First-principles data

Calculations on the (010) facet of monoclinic As2Au4Ba in C2/m (film thickness 13.2 Å) with HISS yield a calculated direct gap E_g,dir of 0.187 eV. With DFT-PBEsol, we obtain for the (100) surface of Gd2S3-type Sc2O3 in Pnma (5.6 Å film) a calculated direct gap E_g,dir of 3.636 eV. Measurements on bulk Sc2O3 (cubic, Ia-3) find a band gap of 6.0 eV.